Computed values

Within DFT-r2SCAN, Ti2AlC (space group P63/mmc) is found to have a bulk modulus B of 147 GPa. In experiments on Ti2AlC (MAX phase, P63/mmc), the bulk modulus is 144 GPa.